Simulation summary

ZrV2O7 [C2/c] | DD-RSH-CAM with spin-orbit coupling | calculated excess of the smallest direct bandgap over the fundamental bandgap at the DD-RSH-CAM level 0.04 eV
CuBTe2 [#122] | HSE06+D3 | calculated min. direct gap 1.76 eV | calculated band gap with SOC 1.58 eV | calculated density 6.61 g/cm³ | energy relative to the most stable decomposition products 114 meV atom⁻¹
HoScHg [Pnma] | DFT-r2SCAN | G-modulus 37 GPa | modulus of elasticity in tension 95 GPa
CuBe2BS4 [#31] | DFT-PBEsol | B_0 110 GPa
trigonal BaSi2 [P-3m1] | DFT-r2SCAN | G-modulus 42 GPa | modulus of elasticity in tension 100 GPa
Si2C5 [#33] | r²SCAN, quasi-harmonic to first order | α_c (300 K, r²SCAN) 6.9 ppm/°C
CaGa2Ge2As2 [R-3m] | r²SCAN+rVV10 | net magnetization 0.00 μ_B/atom
Mg6NiPd5 [#164] | r²SCAN, from the optical spectrum | intraband plasma energy ħω_p 6.83 eV